r2SCAN+D3(BJ) gives S$_{8}$SnTaW$_{2}$ [P3m1, #156] (+3% [11$\bar{2}$0] uniaxial strain) an a-axis length of 3.308 Å, a cell length c of 24.46 Å, a mass per unit volume of 6.495 g/cm3, a mean NN distance of 2.455 Å, a smallest first-neighbour distance of tin of 2.516 Å and a longest center-to-vertex distance in the Sn coordination polyhedron of 2.536 Å.
DFT-PBEsol predicts that Ca$_{3}$Mn$_{2}$N$_{4}$ [C2/m, #12] (nonmagnetic calculation) (remark: doubtful) has an a-axis length of 10.84 Å and a cell length c of 8.017 Å.